gaseous Nb(NMe2), name: (dimethylamido)niobium / ωB97M-V//ωB97X-D3(BJ) / Nb 5s share of the extra electron's orbital in the relaxed anion: 86 % / share of the extra electron's orbital in the relaxed anion that lies outside the free atoms' occupied shells: 9 % / root-mean-square radius of the extra electron's orbital in the relaxed anion: 2.9 Å
gaseous Nb(NH2), name: amidoniobium / ωB97M-V//ωB97X-D3(BJ) / Nb 5s share of the extra electron's orbital in the relaxed anion: 86 % / share of the extra electron's orbital in the relaxed anion that lies outside the free atoms' occupied shells: 10 % / root-mean-square radius of the extra electron's orbital in the relaxed anion: 2.9 Å